We ran r²SCAN on CsAsP2O8 in #148 and found that its ΔHf is -2.06 eV/atom.
We ran r²SCAN on Cu2Cd Laves phase in #194 and found that its ΔHf is 0.00 eV/atom. In experiments on Cu2Cd (MgZn2 type (C14), P63/mmc), the formation enthalpy is -6.4 kJ/mol (298 K).
We ran r²SCAN on ZnIrTeO6 in #163 and found that its ΔHf is -1.07 eV/atom.
When La2IrPd3In2 in P3m1 is calculated with r²SCAN, the ΔHf is -0.77 eV/atom.